First-principles data

- Na<sub>2</sub>PtS<sub>2</sub> (Cmc2<sub>1</sub>): SevenNet-l3i5 (machine-learned potential) volume 21 Å³ per atom
- In<sub>3</sub>Se<sub>4</sub> (C2/m): r²SCAN+D3(BJ) volume 25 Å³ per atom